3C-silicon carbide [F$\bar{4}$3m], Sn dopant on a C site (Sn$_\text{C}$), charge +2, 2 unpaired electrons
functional: HSE06
remark: rough, as its electronic state depends on the k-points
shortest Sn–Si interatomic distance: 2.33 Å
Sn–Si stretching force constant for the nearest Si atom: 15.6 eV/Å²
Sn–Si distance (2nd to 4th nearest Si atoms): 2.33 Å
bond-stretching force constant between tin and each of its 2nd to 4th closest silicon atoms: 13.6 eV/Å²